Calculated properties

| crystal | space group | case | theory | E_surf [J m-2] |
|---|---|---|---|---|
| tantalum antimonide (Ta5Sb4) | I4/m | (110) slab | r2SCAN meta-GGA | 0.77 |
| iron rhodium silicide (Fe6RhSi) | P4/mmm | (112) slab | r2SCAN meta-GGA | 2.18 |
| SrPt2As2 | P21/c | (10-2) surface | r2SCAN+rVV10 | 0.91 |
| thallium arsenic selenide | R3m | (01-12) slab | r2SCAN+rVV10 | 0.30 |